[PBE0-D3(BJ)//ωB97X-D3(BJ)] gas-phase dissociation TiF4(PMe3) → TiF4 + PMe3 (remark: not checked against measurements): dissociation energy at 0 K = 0.72 eV
[r2SCAN-D4//ωB97X-D3(BJ)] RhClBr → RhBr + Cl (gas phase) (remark: not checked against measurements): dissociation energy at 0 K = 3.41 eV
[CCSD(T)//ωB97X-D3(BJ)] dissociation of gaseous GeCl2(OH)2 into GeCl2(OH) and OH (remark: not checked against measurements): dissociation energy at 0 K = 4.38 eV
[r2SCAN-D4//ωB97X-D3(BJ)] dissociation of gaseous C2F5CN into CF2CN and CF3, parent molecule: pentafluoropropionitrile (remark: not checked against measurements): dissociation energy at 0 K = 3.26 eV
[CCSD(T)//ωB97X-D3(BJ)] gas-phase dissociation InMe2(SMe) → InMe2 + SMe (remark: not checked against measurements): dissociation energy at 0 K = 3.17 eV
[B2GP-PLYP-D3(BJ)//ωB97X-D3(BJ)] the gas-phase dissociation LaF3 → LaF2 + F (remark: not checked against measurements): dissociation energy at 0 K = 6.61 eV
[r2SCAN-D4//ωB97X-D3(BJ)] TiF4 → TiF3 + F (gas phase) (remark: not checked against measurements): dissociation energy at 0 K = 6.01 eV
[r2SCAN-D4//ωB97X-D3(BJ)] LaCl2I → LaClI + Cl (gas phase) (remark: not checked against measurements): dissociation energy at 0 K = 5.25 eV